SevenNet-l3i5 (machine-learned potential) gives UPS [P4/nmm] a K$_{0}$ of 81 GPa.